Compound, Case, Method, Remark, "pre-modification mean ICOHP of the Ag-Ag back bonds that survive, at surface Ag that becomes bonded to 1 added S [eV]", "Average back-bond ICOHP to Ag after surface modification (unbroken bonds, surface Ag with 1 added S) [eV]"
initially clean Ag(111) after adsorption of 4.6 S atoms per nm², "periodic surface cell, 0.86 nm² in area", r2SCAN+rVV10, "a rebuilt layer, which a real surface needn't reach; from a provisional projection", -0.61, -0.58